Simulation summary

Task: estimate the LDA result for SnBiSbTe₄ (space group R3m).
Answer: average DOS within approximately ±0.2 eV of the Fermi level 0.231 states/eV per atom

Q: What does PBEsol give for Ti2AlGaO6 (space group R3) (+3% biaxial strain in the (0001) plane)?
A: The average DOS within approximately ±0.2 eV of the Fermi level is 0.464 states/eV per atom, the spin polarization ratio near the Fermi energy is 98.42 %, the max. atomic spin moment ms is 0.873 μB, the energy relative to the unstrained structure is 18.55 meV atom⁻¹ and the mean in-plane stress σ∥ (positive = tensile) is 9.940 GPa.

Q: What does PBE+SOC give for LaPbAlNbO₆ (space group F-43m) (20 GPa)?
A: The average DOS within approximately ±0.2 eV of the Fermi level is 0.503 states/eV per atom.

Task: estimate the PBEsol result for a 2D form of ZrVS₄.
Answer: average DOS within approximately ±0.2 eV of the Fermi level 0.532 states/eV per atom, spin polarization ratio near the Fermi energy 71.20 % and max. atomic spin moment ms 0.877 μB

Task: estimate the LDA result for InSbSe₃ (space group C2/m).
Answer: average DOS within approximately ±0.2 eV of the Fermi level 0.205 states/eV per atom

Task: estimate the SCAN result for Sn₂Si₃CGe₄ (space group Imm2).
Answer: average DOS within approximately ±0.2 eV of the Fermi level 0.097 states/eV per atom

Task: estimate the r²SCAN result for MgLu₂Al (space group Fm-3m).
Answer: average DOS within approximately ±0.2 eV of the Fermi level 0.536 states/eV per atom and average Fermi velocity 4.597 10⁵ m/s

Task: estimate the LAK result for NbWSe4 (space group P-6m2).
Answer: average DOS within approximately ±0.2 eV of the Fermi level 0.460 states/eV per atom